Q: What does r2SCAN+rVV10 give for delta-Er2S3?
A: The unit-cell parameter a is 10.045 Å, the unit-cell parameter b is 3.954 Å, the c-axis lattice parameter is 17.404 Å and the β is 98.66 degrees.